Computed values

According to DD-PBE0 on HSE06 geometries, Ag_Ga in wurtzite GaN (charge +1, spin 3/2, about C3v symmetry, nucleus: Ga with 4 N at 1.93 to 1.95 Å, 3.24 Å from the atom with the most spin, mean of 6 alike) has a ⁶⁹Ga nuclear quadrupole coupling eQV_zz/h of 9.28 MHz and a ∫(ρ↑ − ρ↓) dV over the atom's Voronoi cell of 0.000 electrons.
At the DD-PBE0 on HSE06 geometries level, Be_Ga–V_O in β-Ga2O3 in C2/m (charge 0, spin 1/2, on the Ga site with 4 O at a mean 1.84 Å and the O site with 3 Ga at a mean 1.91 Å, about Cs symmetry, nucleus: Ga with 4 O at 1.83 to 1.86 Å, 3.31 Å from the atom with the most spin, mean of 2 alike) (remark: this charge is never the stable one) shows a ⁶⁹Ga nuclear quadrupole coupling eQV_zz/h of 16.1 MHz and a ∫(ρ↑ − ρ↓) dV over the atom's Voronoi cell of 0.006 electrons.